DFT-PBEsol gives MoNi3Zn2 [P4/mmm] a formation energy of -0.2 eV per atom.
SevenNet-l3i5 (machine-learned potential) predicts that KHg2BSe2S2 [Pmn21] has a formation energy of -0.4 eV per atom.
DFT-PBEsol predicts that Mn2CdSi [P4/mmm] has a formation energy of 0.0 eV per atom.
SevenNet-0+D3(BJ) (machine-learned potential) predicts that BaAgI2Br [C2] has a formation energy of -1.5 eV per atom.
DFT (r2SCAN) gives SrCaY4Ag4Au2 [Imm2] a formation energy of -0.5 eV per atom.
PET-MAD-S 1.6 (machine-learned potential) gives YScCTe [P-3m1] a formation energy of -1.1 eV per atom.
PBEsol+SOC predicts that CuIn2SbSe2 [I-4m2] (remark: doubtful: it includes the strain energy of another functional's geometry) has a formation energy of -0.2 eV per atom.
r2SCAN+D3(BJ) predicts that Hf2TiSnSe8 [C2/m] has a formation energy of -1.2 eV per atom.
DFT-PBEsol gives NaGaGeSeS3 [P1] a formation energy of -0.7 eV per atom.
MS-PBEl gives NbRh3Cd2 [P4/mmm] a formation energy of -0.3 eV per atom.
mBEEF gives Ti4RhAg [P4/mmm] a formation energy of -0.4 eV per atom.
PET-MAD-S 1.6 (machine-learned potential) gives CuPtSn8 [C222] a formation energy of 0.0 eV per atom.
hybrid DFT (HSE06) gives Hf3TaP [Pm-3m] a formation energy of -0.1 eV per atom.
DFT-PBEsol predicts that Ti7AlN2 [Fm-3m] has a formation energy of -0.9 eV per atom.
MACE-MPA-0 (machine-learned potential) gives PbCd2SSe2 [P3m1] a formation energy of -0.5 eV per atom.
r2SCAN+rVV10 gives NbAl [Cm] (remark: doubtful: it includes the strain energy of another functional's geometry) a formation energy of -0.3 eV per atom.
MACE-MPA-0 (machine-learned potential) predicts that TiNbGaAl [Pmmm] has a formation energy of -0.4 eV per atom.
GAM gives Ba2SrMg2P4 [C2/m] a formation energy of -0.5 eV per atom.
optB88-vdW predicts that LaAuS3 [P21/m] has a formation energy of -1.3 eV per atom.
DFT (r2SCAN) predicts that ordered HgS0.25Se0.25Te0.5 [P3m1] has a formation energy of -0.2 eV per atom.
rVV10 gives Zr3ScAu4 [I4mm] a formation energy of -0.6 eV per atom.
hybrid DFT (HSE06) predicts that BaCuSi [P-6m2] has a formation energy of -0.3 eV per atom.
DFT-PBEsol predicts that GaGe2P [I-42d] has a formation energy of 0.0 eV per atom.
hybrid DFT (HSE06) gives ordered GaP0.375As0.5Sb0.125 [Pm] a formation energy of -0.4 eV per atom.
hybrid DFT (HSE06) gives CaTiIr2Ge [I-4m2] a formation energy of -0.8 eV per atom.
PET-OMAD-S (machine-learned potential) predicts that VMo5 [Cmmm] has a formation energy of -0.1 eV per atom.
BEEF-vdW gives Sc2ZnIn [Fm-3m] a formation energy of -0.4 eV per atom.
vdW-DF-cx gives Rb2Pt3Se4 [Fmmm] a formation energy of -0.6 eV per atom.
hybrid DFT (HSE06) predicts that La2InCuSi2 [P-6m2] has a formation energy of -0.6 eV per atom.
SevenNet-0 (machine-learned potential) predicts that ordered SrCo3Al1.5Ga0.5 [P-6m2] has a formation energy of -0.2 eV per atom.
DFT-PBEsol gives Zr2Ta2CoIrSi4 [C222] a formation energy of -0.5 eV per atom.
rVV10 gives GeAs4STe6 [P-3m1] a formation energy of 0.0 eV per atom.